When beta-cristobalite SiO$_2$ (I$\bar{4}$2d) (temperature: 300, mass of: Si, mass: 72.6) is calculated with Boltzmann equation in r2SCAN, with Si's mass set to 72.6, the directionally averaged κ$_L$ at 300 K from the r2SCAN phonon BTE with one element's mass altered is 9.53 W m⁻¹ K⁻¹, the lattice thermal conductivity along the most conductive direction at 300 K (BTE, r2SCAN, atomic mass of one element changed) is 10.12 W m⁻¹ K⁻¹, the smallest principal component of the lattice thermal conductivity tensor at 300 K from the Boltzmann transport equation with r²SCAN and a modified mass for one element is 8.34 W m⁻¹ K⁻¹, the lattice thermal conductivity anisotropy κ$_{max}$/κ$_{min}$ at 300 K with one element's mass changed (BTE, r2SCAN) is 1.21, the mean phonon thermal conductivity of the isotopically pure crystal at 300 K from the Boltzmann transport equation in r2SCAN, with the mass of one element altered is 9.55 W m⁻¹ K⁻¹ and the r²SCAN BTE mode-averaged phonon linewidth normalized by frequency at 300 K with mass substitution on one element is 2.86 %.
We ran Boltzmann equation in r2SCAN, with O's mass set to 4 on cubic perovskite BaSnO$_3$ (temperature: 300, grain: 20, mass of: O, mass: 4.0) and found that its directionally averaged κ$_L$ at 300 K from the r2SCAN phonon BTE with one element's mass altered is 14.60 W m⁻¹ K⁻¹, its lattice thermal conductivity along the most conductive direction at 300 K (BTE, r2SCAN, atomic mass of one element changed) is 14.60 W m⁻¹ K⁻¹, its smallest principal component of the lattice thermal conductivity tensor at 300 K from the Boltzmann transport equation with r²SCAN and a modified mass for one element is 14.60 W m⁻¹ K⁻¹, its lattice thermal conductivity anisotropy κ$_{max}$/κ$_{min}$ at 300 K with one element's mass changed (BTE, r2SCAN) is 1.00, its mean phonon thermal conductivity of the isotopically pure crystal at 300 K from the Boltzmann transport equation in r2SCAN, with the mass of one element altered is 15.32 W m⁻¹ K⁻¹ and its r²SCAN BTE mode-averaged phonon linewidth normalized by frequency at 300 K with mass substitution on one element is 2.11 %.
We ran Boltzmann equation in r2SCAN, with H's mass set to 19 on tetragonal K$_2$NiH$_4$ (I4/mmm) (temperature: 300, mass of: H, mass: 19.0) and found that its directionally averaged κ$_L$ at 300 K from the r2SCAN phonon BTE with one element's mass altered is 1.49 W m⁻¹ K⁻¹, its lattice thermal conductivity along the most conductive direction at 300 K (BTE, r2SCAN, atomic mass of one element changed) is 1.51 W m⁻¹ K⁻¹, its smallest principal component of the lattice thermal conductivity tensor at 300 K from the Boltzmann transport equation with r²SCAN and a modified mass for one element is 1.44 W m⁻¹ K⁻¹, its lattice thermal conductivity anisotropy κ$_{max}$/κ$_{min}$ at 300 K with one element's mass changed (BTE, r2SCAN) is 1.05, its mean phonon thermal conductivity of the isotopically pure crystal at 300 K from the Boltzmann transport equation in r2SCAN, with the mass of one element altered is 1.49 W m⁻¹ K⁻¹ and its r²SCAN BTE mode-averaged phonon linewidth normalized by frequency at 300 K with mass substitution on one element is 6.30 %.
We ran Boltzmann equation in r2SCAN+rVV10, with Rb's mass set to 132.9 on CsRb2VTe4 (Pnma) (temperature: 300, mass of: Rb, mass: 132.9) and found that its directionally averaged κ$_L$ at 300 K from the r2SCAN phonon BTE with one element's mass altered is 0.26 W m⁻¹ K⁻¹, its lattice thermal conductivity along the most conductive direction at 300 K (BTE, r2SCAN, atomic mass of one element changed) is 0.27 W m⁻¹ K⁻¹, its smallest principal component of the lattice thermal conductivity tensor at 300 K from the Boltzmann transport equation with r²SCAN and a modified mass for one element is 0.25 W m⁻¹ K⁻¹, its lattice thermal conductivity anisotropy κ$_{max}$/κ$_{min}$ at 300 K with one element's mass changed (BTE, r2SCAN) is 1.07, its mean phonon thermal conductivity of the isotopically pure crystal at 300 K from the Boltzmann transport equation in r2SCAN, with the mass of one element altered is 0.26 W m⁻¹ K⁻¹ and its r²SCAN BTE mode-averaged phonon linewidth normalized by frequency at 300 K with mass substitution on one element is 5.00 %.
When chalcopyrite BeSiN$_2$ (temperature: 300, mass of: Si, mass: 9.0) is calculated with Boltzmann equation in r2SCAN, with Si's mass set to 9, the directionally averaged κ$_L$ at 300 K from the r2SCAN phonon BTE with one element's mass altered is 315.02 W m⁻¹ K⁻¹, the lattice thermal conductivity along the most conductive direction at 300 K (BTE, r2SCAN, atomic mass of one element changed) is 329.81 W m⁻¹ K⁻¹, the smallest principal component of the lattice thermal conductivity tensor at 300 K from the Boltzmann transport equation with r²SCAN and a modified mass for one element is 307.63 W m⁻¹ K⁻¹, the lattice thermal conductivity anisotropy κ$_{max}$/κ$_{min}$ at 300 K with one element's mass changed (BTE, r2SCAN) is 1.07, the mean phonon thermal conductivity of the isotopically pure crystal at 300 K from the Boltzmann transport equation in r2SCAN, with the mass of one element altered is 321.48 W m⁻¹ K⁻¹ and the r²SCAN BTE mode-averaged phonon linewidth normalized by frequency at 300 K with mass substitution on one element is 0.12 %.
We ran Boltzmann equation in r2SCAN+rVV10, with Se's mass set to 32.1 on MoSeS (P-3m1) (temperature: 300, mass of: Se, mass: 32.1) and found that its directionally averaged κ$_L$ at 300 K from the r2SCAN phonon BTE with one element's mass altered is 56.99 W m⁻¹ K⁻¹, its lattice thermal conductivity along the most conductive direction at 300 K (BTE, r2SCAN, atomic mass of one element changed) is 84.47 W m⁻¹ K⁻¹, its smallest principal component of the lattice thermal conductivity tensor at 300 K from the Boltzmann transport equation with r²SCAN and a modified mass for one element is 2.03 W m⁻¹ K⁻¹, its lattice thermal conductivity anisotropy κ$_{max}$/κ$_{min}$ at 300 K with one element's mass changed (BTE, r2SCAN) is 41.70, its mean phonon thermal conductivity of the isotopically pure crystal at 300 K from the Boltzmann transport equation in r2SCAN, with the mass of one element altered is 68.27 W m⁻¹ K⁻¹ and its r²SCAN BTE mode-averaged phonon linewidth normalized by frequency at 300 K with mass substitution on one element is 0.20 %.
When tetragonal Rb$_2$ZnAlAs$_2$Br (I$\bar{4}$m2) (temperature: 300, mass of: Al, mass: 69.7) is calculated with Boltzmann equation in r2SCAN, with Al's mass set to 69.7, the directionally averaged κ$_L$ at 300 K from the r2SCAN phonon BTE with one element's mass altered is 1.41 W m⁻¹ K⁻¹, the lattice thermal conductivity along the most conductive direction at 300 K (BTE, r2SCAN, atomic mass of one element changed) is 1.84 W m⁻¹ K⁻¹, the smallest principal component of the lattice thermal conductivity tensor at 300 K from the Boltzmann transport equation with r²SCAN and a modified mass for one element is 0.54 W m⁻¹ K⁻¹, the lattice thermal conductivity anisotropy κ$_{max}$/κ$_{min}$ at 300 K with one element's mass changed (BTE, r2SCAN) is 3.43, the mean phonon thermal conductivity of the isotopically pure crystal at 300 K from the Boltzmann transport equation in r2SCAN, with the mass of one element altered is 1.41 W m⁻¹ K⁻¹ and the r²SCAN BTE mode-averaged phonon linewidth normalized by frequency at 300 K with mass substitution on one element is 2.75 %.
We ran Boltzmann equation in r2SCAN, with Ge's mass set to 28.1 on Be2GeSiN4 (Pmn21) (temperature: 300, mass of: Ge, mass: 28.1) and found that its directionally averaged κ$_L$ at 300 K from the r2SCAN phonon BTE with one element's mass altered is 135.57 W m⁻¹ K⁻¹, its lattice thermal conductivity along the most conductive direction at 300 K (BTE, r2SCAN, atomic mass of one element changed) is 158.65 W m⁻¹ K⁻¹, its smallest principal component of the lattice thermal conductivity tensor at 300 K from the Boltzmann transport equation with r²SCAN and a modified mass for one element is 113.78 W m⁻¹ K⁻¹, its lattice thermal conductivity anisotropy κ$_{max}$/κ$_{min}$ at 300 K with one element's mass changed (BTE, r2SCAN) is 1.39, its mean phonon thermal conductivity of the isotopically pure crystal at 300 K from the Boltzmann transport equation in r2SCAN, with the mass of one element altered is 146.74 W m⁻¹ K⁻¹ and its r²SCAN BTE mode-averaged phonon linewidth normalized by frequency at 300 K with mass substitution on one element is 0.17 %.
When orthorhombic CaCuPt$_2$O$_6$ (Cmmm) (temperature: 300, mass of: Cu, mass: 195.0) is calculated with Boltzmann equation in r2SCAN, with Cu's mass set to 195 (remark: without scattering by spins), the directionally averaged κ$_L$ at 300 K from the r2SCAN phonon BTE with one element's mass altered is 31.94 W m⁻¹ K⁻¹, the lattice thermal conductivity along the most conductive direction at 300 K (BTE, r2SCAN, atomic mass of one element changed) is 44.31 W m⁻¹ K⁻¹, the smallest principal component of the lattice thermal conductivity tensor at 300 K from the Boltzmann transport equation with r²SCAN and a modified mass for one element is 22.77 W m⁻¹ K⁻¹, the lattice thermal conductivity anisotropy κ$_{max}$/κ$_{min}$ at 300 K with one element's mass changed (BTE, r2SCAN) is 1.95, the mean phonon thermal conductivity of the isotopically pure crystal at 300 K from the Boltzmann transport equation in r2SCAN, with the mass of one element altered is 33.32 W m⁻¹ K⁻¹ and the BTE-calculated LTC along the a axis at 300 K using r2SCAN with one element assigned a different mass is 28.75 W m⁻¹ K⁻¹.
When tetragonal ZnSb$_2$ (P4$_1$2$_1$2) (temperature: 300, mass of: Zn, mass: 200.0) is calculated with Boltzmann equation in r2SCAN, with Zn's mass set to 200, the directionally averaged κ$_L$ at 300 K from the r2SCAN phonon BTE with one element's mass altered is 4.84 W m⁻¹ K⁻¹, the lattice thermal conductivity along the most conductive direction at 300 K (BTE, r2SCAN, atomic mass of one element changed) is 4.97 W m⁻¹ K⁻¹, the smallest principal component of the lattice thermal conductivity tensor at 300 K from the Boltzmann transport equation with r²SCAN and a modified mass for one element is 4.58 W m⁻¹ K⁻¹, the lattice thermal conductivity anisotropy κ$_{max}$/κ$_{min}$ at 300 K with one element's mass changed (BTE, r2SCAN) is 1.09, the mean phonon thermal conductivity of the isotopically pure crystal at 300 K from the Boltzmann transport equation in r2SCAN, with the mass of one element altered is 4.96 W m⁻¹ K⁻¹ and the r²SCAN BTE mode-averaged phonon linewidth normalized by frequency at 300 K with mass substitution on one element is 1.29 %.
We ran Boltzmann equation in r2SCAN, with Si's mass set to 12 on cubic SiC$_7$ (P$\bar{4}$3m) (temperature: 300, grain: 20, mass of: Si, mass: 12.0) and found that its directionally averaged κ$_L$ at 300 K from the r2SCAN phonon BTE with one element's mass altered is 315.17 W m⁻¹ K⁻¹, its lattice thermal conductivity along the most conductive direction at 300 K (BTE, r2SCAN, atomic mass of one element changed) is 315.17 W m⁻¹ K⁻¹, its smallest principal component of the lattice thermal conductivity tensor at 300 K from the Boltzmann transport equation with r²SCAN and a modified mass for one element is 315.17 W m⁻¹ K⁻¹, its lattice thermal conductivity anisotropy κ$_{max}$/κ$_{min}$ at 300 K with one element's mass changed (BTE, r2SCAN) is 1.00, its mean phonon thermal conductivity of the isotopically pure crystal at 300 K from the Boltzmann transport equation in r2SCAN, with the mass of one element altered is 332.88 W m⁻¹ K⁻¹ and its r²SCAN BTE mode-averaged phonon linewidth normalized by frequency at 300 K with mass substitution on one element is 0.10 %.
When 3R-MoS$_2$ (temperature: 300, mass of: S, mass: 16.0) is calculated with Boltzmann equation in r2SCAN+rVV10, with S's mass set to 16, the directionally averaged κ$_L$ at 300 K from the r2SCAN phonon BTE with one element's mass altered is 97.81 W m⁻¹ K⁻¹, the lattice thermal conductivity along the most conductive direction at 300 K (BTE, r2SCAN, atomic mass of one element changed) is 145.18 W m⁻¹ K⁻¹, the smallest principal component of the lattice thermal conductivity tensor at 300 K from the Boltzmann transport equation with r²SCAN and a modified mass for one element is 3.08 W m⁻¹ K⁻¹, the lattice thermal conductivity anisotropy κ$_{max}$/κ$_{min}$ at 300 K with one element's mass changed (BTE, r2SCAN) is 47.13, the mean phonon thermal conductivity of the isotopically pure crystal at 300 K from the Boltzmann transport equation in r2SCAN, with the mass of one element altered is 205.12 W m⁻¹ K⁻¹ and the r²SCAN BTE mode-averaged phonon linewidth normalized by frequency at 300 K with mass substitution on one element is 0.16 %.
We ran Boltzmann equation in r2SCAN+rVV10, with Zn's mass set to 141.8 on tetragonal ordered Mg$_{0.25}$Zn$_{0.75}$S (I$\bar{4}$2m) (temperature: 300, mass of: Zn, mass: 141.8) and found that its directionally averaged κ$_L$ at 300 K from the r2SCAN phonon BTE with one element's mass altered is 13.83 W m⁻¹ K⁻¹, its lattice thermal conductivity along the most conductive direction at 300 K (BTE, r2SCAN, atomic mass of one element changed) is 13.89 W m⁻¹ K⁻¹, its smallest principal component of the lattice thermal conductivity tensor at 300 K from the Boltzmann transport equation with r²SCAN and a modified mass for one element is 13.72 W m⁻¹ K⁻¹, its lattice thermal conductivity anisotropy κ$_{max}$/κ$_{min}$ at 300 K with one element's mass changed (BTE, r2SCAN) is 1.01, its mean phonon thermal conductivity of the isotopically pure crystal at 300 K from the Boltzmann transport equation in r2SCAN, with the mass of one element altered is 15.17 W m⁻¹ K⁻¹ and its r²SCAN BTE mode-averaged phonon linewidth normalized by frequency at 300 K with mass substitution on one element is 0.80 %.
When trigonal Al$_2$CS (P$\bar{3}$m1) (temperature: 300, mass of: C, mass: 32.0) is calculated with Boltzmann equation in r2SCAN+rVV10, with C's mass set to 32, the directionally averaged κ$_L$ at 300 K from the r2SCAN phonon BTE with one element's mass altered is 59.23 W m⁻¹ K⁻¹, the lattice thermal conductivity along the most conductive direction at 300 K (BTE, r2SCAN, atomic mass of one element changed) is 87.15 W m⁻¹ K⁻¹, the smallest principal component of the lattice thermal conductivity tensor at 300 K from the Boltzmann transport equation with r²SCAN and a modified mass for one element is 3.40 W m⁻¹ K⁻¹, the lattice thermal conductivity anisotropy κ$_{max}$/κ$_{min}$ at 300 K with one element's mass changed (BTE, r2SCAN) is 25.63, the mean phonon thermal conductivity of the isotopically pure crystal at 300 K from the Boltzmann transport equation in r2SCAN, with the mass of one element altered is 59.88 W m⁻¹ K⁻¹ and the r²SCAN BTE mode-averaged phonon linewidth normalized by frequency at 300 K with mass substitution on one element is 0.47 %.
When cristobalite-type BPO4 (I-4) (temperature: 300, mass of: B, mass: 69.7) is calculated with Boltzmann equation in r2SCAN+rVV10, with B's mass set to 69.7, the directionally averaged κ$_L$ at 300 K from the r2SCAN phonon BTE with one element's mass altered is 48.77 W m⁻¹ K⁻¹, the lattice thermal conductivity along the most conductive direction at 300 K (BTE, r2SCAN, atomic mass of one element changed) is 52.41 W m⁻¹ K⁻¹, the smallest principal component of the lattice thermal conductivity tensor at 300 K from the Boltzmann transport equation with r²SCAN and a modified mass for one element is 41.50 W m⁻¹ K⁻¹, the lattice thermal conductivity anisotropy κ$_{max}$/κ$_{min}$ at 300 K with one element's mass changed (BTE, r2SCAN) is 1.26, the mean phonon thermal conductivity of the isotopically pure crystal at 300 K from the Boltzmann transport equation in r2SCAN, with the mass of one element altered is 52.27 W m⁻¹ K⁻¹ and the r²SCAN BTE mode-averaged phonon linewidth normalized by frequency at 300 K with mass substitution on one element is 0.79 %.
We ran Boltzmann equation in r2SCAN+rVV10, with S's mass set to 16 on rhombohedral ZnInPS (R3m) (temperature: 300, mass of: S, mass: 16.0) and found that its directionally averaged κ$_L$ at 300 K from the r2SCAN phonon BTE with one element's mass altered is 17.10 W m⁻¹ K⁻¹, its lattice thermal conductivity along the most conductive direction at 300 K (BTE, r2SCAN, atomic mass of one element changed) is 17.28 W m⁻¹ K⁻¹, its smallest principal component of the lattice thermal conductivity tensor at 300 K from the Boltzmann transport equation with r²SCAN and a modified mass for one element is 17.00 W m⁻¹ K⁻¹, its lattice thermal conductivity anisotropy κ$_{max}$/κ$_{min}$ at 300 K with one element's mass changed (BTE, r2SCAN) is 1.02, its mean phonon thermal conductivity of the isotopically pure crystal at 300 K from the Boltzmann transport equation in r2SCAN, with the mass of one element altered is 17.51 W m⁻¹ K⁻¹ and its r²SCAN BTE mode-averaged phonon linewidth normalized by frequency at 300 K with mass substitution on one element is 1.04 %.